- InGaZnO4 (amorphous, low density, 5.53 g/cm³), O atom (bonded to 3 Ga; 2.58 Å from the defect) at interstitial H (charge -1; as H on metal; nearest metals Ga at 1.7 Å, Ga at 2.0 Å, Zn at 2.9 Å, Ga at 2.9 Å and Ga at 3.4 Å): r²SCAN (remark: such values missed their lab check; a learned potential made the glass; usually not the lowest form at this charge; includes a lasting rearrangement of the glass) quadrupole coupling C_Q of ¹⁷O 5.11 MHz, field-gradient asymmetry η 0.17